DFT results

When a sheet of PdSe6I2 (P-1) (4 layers) is calculated with EV93, the ionization energy is 5.24 eV.